According to r2SCAN on HSE06 geometries, the Al_Si-Zn_Si associate in silicon (Si) (charge 0, spin 1/2, about Cs symmetry, nucleus: Si with 4 Si at 2.35 to 2.36 Å, 3.8 Å from the atom with the most spin, mean of 2 alike) (remark: the cell is far too small for this state) has a net spin on the atom (in its Voronoi cell) of 0.021 electrons.